DFT results

Calculations on Ga2O3 [C2/m, No. 12] (β-gallia-type structure, axes b < c < a, β = 104°, in biaxial tension in (100), equal strains in the plane, free along its normal) with r2SCAN (remark: past the first instability in r2SCAN) yield a stiffness of the softest long-wavelength acoustic wave (at 8% biaxial strain) of -51.8 GPa. Calculations on Ta [Im-3m] (in biaxial tension in (110), equal strains in the plane, free along its normal) with r2SCAN yield a stiffness of the softest long-wavelength acoustic wave (at 4% biaxial strain) of 26.3 GPa and a stiffness of the softest long-wavelength acoustic wave (at 6% biaxial strain) of 20.5 GPa. Calculations on WSi2 [I4/mmm] (C11b structure, under a constant hydrostatic pressure of 8 GPa, in tension along [001], other stresses relaxed, stress and strain counted from the hydrostatic state) with r2SCAN yield a stiffness of the softest long-wavelength acoustic wave (at 5% tensile strain) of 172.6 GPa and a stiffness of the softest long-wavelength acoustic wave (at 7.5% tensile strain) of 145.5 GPa. With r2SCAN, we obtain for GeTe [R3m, No. 160] (polar rhombohedral structure, in tension along [0001], other stresses relaxed) a stiffness of the softest long-wavelength acoustic wave (at 10% tensile strain) of 2.2 GPa. With r2SCAN, we obtain for CoSi2 [Fm-3m, No. 225] (fluorite-type structure, in tension along [210], other stresses relaxed) (remark: past the first instability in r2SCAN) a stiffness of the softest long-wavelength acoustic wave (at 12.5% tensile strain) of 17.6 GPa, a stiffness of the softest long-wavelength acoustic wave (at 20% tensile strain) of 12.5 GPa and a stiffness of the softest long-wavelength acoustic wave (at 30% tensile strain) of 24.9 GPa. With r2SCAN, we obtain for Ir [Fm-3m] (under a constant hydrostatic pressure of 8 GPa, in tension along [111], other stresses relaxed, stress and strain counted from the hydrostatic state) a stiffness of the softest long-wavelength acoustic wave (at 5% tensile strain) of 150.5 GPa and a stiffness of the softest long-wavelength acoustic wave (at 7.5% tensile strain) of 120.1 GPa. With r2SCAN, we obtain for RuSi [Pm-3m] (in tension along [100], other stresses relaxed) a stiffness of the softest long-wavelength acoustic wave (at 7.5% tensile strain) of 41.6 GPa. With r2SCAN, we obtain for Ge [Fd-3m, No. 227] (under a constant hydrostatic pressure of 4 GPa, in tension along [100], other stresses relaxed, stress and strain counted from the hydrostatic state) a stiffness of the softest long-wavelength acoustic wave (at 22.5% tensile strain) of 5.9 GPa. With r2SCAN, we obtain for SiC [P6_3mc, No. 186] (4H polytype, in shear on (10-11) along [-12-10], other stresses relaxed) a stiffness of the softest long-wavelength acoustic wave (at 28% shear strain) of 27.1 GPa. With r2SCAN, we obtain for Si [Fd-3m, No. 227] (in tension along [111], other stresses relaxed) a stiffness of the softest long-wavelength acoustic wave (at 15% tensile strain) of 36.0 GPa. Calculations on Mo [Im-3m, No. 229] (under a constant hydrostatic tension of 2 GPa, in tension along [111], other stresses relaxed, stress and strain counted from the hydrostatic state) with r2SCAN yield a stiffness of the softest long-wavelength acoustic wave (at 15% tensile strain) of 63.1 GPa and a stiffness of the softest long-wavelength acoustic wave (at 20% tensile strain) of 44.2 GPa. Calculations on GaAs [F-43m] (in shear on (111) along [11-2], other stresses relaxed) with r2SCAN yield a stiffness of the softest long-wavelength acoustic wave (at 28% shear strain) of 6.4 GPa. With r2SCAN, we obtain for GaN [P6_3mc, No. 186] (wurtzite structure, under a constant hydrostatic tension of 2 GPa, in tension along [0001], other stresses relaxed, stress and strain counted from the hydrostatic state) a stiffness of the softest long-wavelength acoustic wave (at 12.5% tensile strain) of 39.2 GPa. With r2SCAN, we obtain for HfN [Fm-3m, No. 225] (in tension along [100], other stresses relaxed) (remark: past the first instability in r2SCAN) a stiffness of the softest long-wavelength acoustic wave (at 8.8% tensile strain) of 55.6 GPa. Calculations on Rh [Fm-3m, No. 225] (in tension along [100], other stresses relaxed) with r2SCAN (remark: run without spin, though a magnetic state lies lower at the highest stress; past the first instability in r2SCAN) yield a stiffness of the softest long-wavelength acoustic wave (at 12.5% tensile strain) of 61.5 GPa, a stiffness of the softest long-wavelength acoustic wave (at 15% tensile strain) of 33.1 GPa and a stiffness of the softest long-wavelength acoustic wave (at 22.5% tensile strain) of 15.0 GPa. With r2SCAN, we obtain for AlNi [Pm-3m, No. 221] (under a constant hydrostatic tension of 2 GPa, in tension along [111], other stresses relaxed, stress and strain counted from the hydrostatic state) a stiffness of the softest long-wavelength acoustic wave (at 10% tensile strain) of 20.6 GPa. With r2SCAN, we obtain for Al2O3 [R-3c] (corundum-type structure, in uniaxial strain normal to (11-20), lateral lattice held) (remark: past the first instability in r2SCAN) a stiffness of the softest long-wavelength acoustic wave (at 15% tensile strain) of -361.6 GPa. With r2SCAN, we obtain for Cu [Fm-3m, No. 225] (under a constant hydrostatic tension of 2 GPa, in tension along [111], other stresses relaxed, stress and strain counted from the hydrostatic state) (remark: past the first instability in r2SCAN) a stiffness of the softest long-wavelength acoustic wave (at 12.5% tensile strain) of -2.0 GPa, a stiffness of the softest long-wavelength acoustic wave (at 15% tensile strain) of -6.7 GPa and a stiffness of the softest long-wavelength acoustic wave (at 17.5% tensile strain) of -10.7 GPa. Calculations on TaLiO3 [R3c, No. 161] (LiNbO3-type structure, in biaxial tension in (10-10), equal strains in the plane, free along its normal) with r2SCAN yield a stiffness of the softest long-wavelength acoustic wave (at 4% biaxial strain) of 32.2 GPa. With r2SCAN, we obtain for Al [Fm-3m] (in uniaxial strain normal to (111), lateral lattice held) (remark: past the first instability in r2SCAN) a stiffness of the softest long-wavelength acoustic wave (at 18% tensile strain) of 7.9 GPa. With r2SCAN, we obtain for C [Fd-3m] (in compression along [100], other stresses relaxed) a stiffness of the softest long-wavelength acoustic wave (at 24% compressive strain) of 116.9 GPa. Calculations on TiN [Fm-3m, No. 225] (in hydrostatic tension) with r2SCAN (remark: run without spin, though a magnetic state lies lower at the highest stress) yield a stiffness of the softest long-wavelength acoustic wave (at 4% mean linear strain) of 125.7 GPa. Calculations on NbLiO3 [R3c, No. 161] (LiNbO3-type structure, in compression along [0001], other stresses relaxed) with r2SCAN yield a stiffness of the softest long-wavelength acoustic wave (at 14% compressive strain) of 15.4 GPa and a stiffness of the softest long-wavelength acoustic wave (at 16% compressive strain) of -1.2 GPa. With r2SCAN, we obtain for HfO2 [P2_1/c, No. 14] (baddeleyite structure, axes a < b < c, β = 100°, in uniaxial strain normal to (100), lateral lattice held) (remark: past the first instability in r2SCAN) a stiffness of the softest long-wavelength acoustic wave (at 12% tensile strain) of -57.9 GPa. Calculations on SiO2 [P3_121, No. 152] (α-quartz structure, in tension along [2-1-13], other stresses relaxed) with r2SCAN (remark: the indices depend on the axes' setting, which may be turned 180° about c from the usual one) yield a stiffness of the softest long-wavelength acoustic wave (at 30% tensile strain) of 25.9 GPa. With r2SCAN, we obtain for Ru [P6_3/mmc, No. 194] (in tension along [10-10], other stresses relaxed) a stiffness of the softest long-wavelength acoustic wave (at 12.5% tensile strain) of 56.6 GPa. With r2SCAN, we obtain for TaN [P-6m2, No. 187] (WC-type structure, under a constant hydrostatic tension of 2 GPa, in tension along [0001], other stresses relaxed, stress and strain counted from the hydrostatic state) a stiffness of the softest long-wavelength acoustic wave (at 10% tensile strain) of 124.2 GPa and a stiffness of the softest long-wavelength acoustic wave (at 15% tensile strain) of 67.2 GPa. Calculations on AlRu [Pm-3m, No. 221] (under a constant hydrostatic tension of 2 GPa, in tension along [111], other stresses relaxed, stress and strain counted from the hydrostatic state) with r2SCAN (remark: run without spin, though a magnetic state lies lower at the highest stress; past the first instability in r2SCAN) yield a stiffness of the softest long-wavelength acoustic wave (at 15% tensile strain) of 23.3 GPa. Calculations on InP [F-43m, No. 216] (in shear on (111) along [1-10], other stresses relaxed) with r2SCAN yield a stiffness of the softest long-wavelength acoustic wave (at 28% shear strain) of 5.2 GPa. Calculations on Fe [Im-3m, No. 229] (in shear on (110) along [1-11], other stresses relaxed) with PBEsol yield a stiffness of the softest long-wavelength acoustic wave (at 17.5% shear strain) of 1.7 GPa. Calculations on Pt [Fm-3m, No. 225] (in shear on (111) along [-1-12], other stresses relaxed) with r2SCAN (remark: a lower, probably false magnetic state was set aside) yield a stiffness of the softest long-wavelength acoustic wave (at 3.5% shear strain) of 18.0 GPa. Calculations on W [Im-3m] (under a constant hydrostatic pressure of 4 GPa, in tension along [111], other stresses relaxed, stress and strain counted from the hydrostatic state) with r2SCAN yield a stiffness of the softest long-wavelength acoustic wave (at 22.5% tensile strain) of 39.2 GPa.